| Crystal | Symmetry | System | Theory | Remark | Result |
|---|---|---|---|---|---|
| SrInGaAs2 | P63mc | (10-10) surface | r2SCAN | - | work function 3.4 eV |
| monoclinic Cu3CoAl2O6 | C2/m | - | HSE06 | - | calculated least direct gap 2.99 eV |
| Tb2Ni6ZnAl8Si | Cmmm | - | r2SCAN | - | resistivity at 300 K of a square wire 8 nm wide in r2SCAN 13.4 μΩ cm |
| cubic MgBe3Se4 | P-43m | - | r2SCAN+rVV10 | - | shear modulus 37 GPa; Young's modulus 96 GPa |
| hexagonal Ca2MgSiF2 | P6_3/mmc | - | r2SCAN | - | volume 19 Å³/atom |
| Be2SeS | Pmn21 | - | HSE06 | - | calculated least direct gap 3.48 eV |
| triclinic cesium orthotitanate | P-1 | (101)-oriented surface | r2SCAN | - | ionization energy 2.7 eV |
| triclinic SiPO3N | P1 | - | r2SCAN | - | net magnetic moment 0.0 μB/atom |
| rhombohedral B7O3N5 | R3m | temperature: 300, grain: 20 | Boltzmann equation in r2SCAN | - | mean lattice thermal conductivity at 300 K by the Boltzmann equation in r2SCAN 135.44 W/(m K); lattice thermal conductivity in its worst direction at 300 K by the Boltzmann equation in r2SCAN 120.61 W/(m K); ratio of the best direction's lattice thermal conductivity to the worst's at 300 K by the Boltzmann equation in r2SCAN 1.18; mean width of the phonons, as a share of their frequency, at 300 K by the Boltzmann equation in r2SCAN 0.22 %; share of the lattice thermal conductivity that is tunnelling between modes at 300 K by the Boltzmann equation in r2SCAN 0.52 %; mean lattice thermal conductivity in r2SCAN at 300 K in grains of 20 nm 21.1 W/(m K) |
| tetragonal LuCuO2 | P4_2/mmc | - | TASK | - | calculated excess of the least direct gap over the band gap in TASK 0.06 eV |
| cubic Li2PdH6 | Fm-3m | element: Li | a learned potential, harmonic, on a structure that the potential relaxed and DFT didn't | - | lowest optical phonon at Γ (negative if imaginary) by a learned potential 120 cm⁻¹; highest phonon at Γ without the LO shift by a learned potential 2070 cm⁻¹; lowest phonon among the waves that double the cell (negative if imaginary) by a learned potential 74 cm⁻¹; most imaginary phonon (negative, or 0 if there is none) by a learned potential 0 cm⁻¹; top of the phonon spectrum by a learned potential 2083 cm⁻¹; mean phonon frequency by a learned potential 793 cm⁻¹ |
| orthorhombic Al2SiCN2 | Cmc2_1 | - | r2SCAN | - | volume 10 Å³/atom |
| hexagonal Ca2Pb3Si3O11 | P-6 | temperature: 300 | Boltzmann equation in r2SCAN | - | mean lattice thermal conductivity at 300 K by the Boltzmann equation in r2SCAN 0.69 W/(m K); lattice thermal conductivity in its worst direction at 300 K by the Boltzmann equation in r2SCAN 0.61 W/(m K); ratio of the best direction's lattice thermal conductivity to the worst's at 300 K by the Boltzmann equation in r2SCAN 1.37; mean width of the phonons, as a share of their frequency, in r2SCAN at 300 K 6.8 %; share of the lattice thermal conductivity that is tunnelling between modes at 300 K by the Boltzmann equation in r2SCAN 67.29 % |
| hexagonal KSnS2 | P6_3/mmc | - | rev-vdW-DF2 | - | net magnetic moment 0.0 μB/atom |
| rhombohedral CuBeCoO3 | R3m | temperature: 300 | r2SCAN+U | - | lattice thermal conductivity in its best direction at 300 K by the Boltzmann equation in r2SCAN+U 115.15 W/(m K); mean lattice thermal conductivity with one isotope of each element at 300 K by the Boltzmann equation in r2SCAN+U 103.40 W/(m K); share of the heat-carrying phonons' scattering that is by four-phonon collisions at 300 K by the Boltzmann equation in r2SCAN+U 10.1 %; free path beyond which half of the heat is carried at 300 K by the Boltzmann equation in r2SCAN+U 104.8 nm; lattice thermal conductivity along a at 300 K by the Boltzmann equation in r2SCAN+U 115.15 W/(m K); lattice thermal conductivity along b at 300 K by the Boltzmann equation in r2SCAN+U 115.15 W/(m K) |
| orthorhombic Mg2FeGaAl2O8 | Imm2 | temperature: 300 | r2SCAN+U | without scattering by spins | lattice thermal conductivity in its best direction at 300 K by the Boltzmann equation in r2SCAN+U 35.82 W/(m K); mean lattice thermal conductivity with one isotope of each element at 300 K by the Boltzmann equation in r2SCAN+U 34.44 W/(m K); lattice thermal conductivity along a at 300 K by the Boltzmann equation in r2SCAN+U 32.88 W/(m K); lattice thermal conductivity along b at 300 K by the Boltzmann equation in r2SCAN+U 33.01 W/(m K); lattice thermal conductivity along c at 300 K by the Boltzmann equation in r2SCAN+U 35.82 W/(m K) |
| monoclinic Cs3Sc(BO3)2 | P2_1/c | - | r2SCAN | - | net magnetic moment 0.0 μB/atom |
| rhombohedral CuNbO3 | R3c | - | r2SCAN+U with the gap of HSE06, with independent particles | - | film's extinction coefficient k at 193 nm 1.48; film's refractive index n at 193 nm 2.44 |
| cubic Fe5O8 | P4_332 | double counting: following, bands: pbesol, kelvin: 600 | PBEsol+DMFT at 600 K | - | resistivity's change with a tenth of the assumed scattering rate 10 %; paramagnet's power factor at 600 K by DMFT 5.1 μW/(cm K²); paramagnet's electronic thermal conductivity at 600 K by DMFT 1.3 W/(m K) |
| hexagonal Nb3MoN4 | P-6m2 | - | r2SCAN | - | density 8.39 g/cm³; energy above competing phases 25 meV/atom; cohesive energy 6.63 eV/atom; states at Fermi level 0.36 per eV per atom |
| hexagonal ScTiB4 | P6/mmm | spin-orbit: if heavy | r2SCAN | - | resistivity at 300 K of a square wire 8 nm wide in r2SCAN, with any correction for spin-orbit coupling 18.1 μΩ cm |
| tetragonal ScPd5As | P4/mmm | (001)-oriented surface | r2SCAN | - | work function 5.2 eV |
| tetragonal ordered In0.2Al0.8P | I-4 | (120)-oriented surface | r2SCAN+rVV10 | - | surface energy 1.1 J/m2 |
| Heusler TmPd2Sn | - | - | r2SCAN | - | formation energy -0.9 eV/atom |